Calculated properties

crystal  symmetry  theory  remark  highest-frequency Γ mode without LO–TO splitting [cm⁻¹]
MgAg2Te2  P-3m1  DFT (r2SCAN)  without LO-TO splitting  196
rhombohedral Ti2SnN (titanium tin nitride)  R-3m  PET-MAD-S 1.6 (machine-learned potential)  without LO-TO splitting  520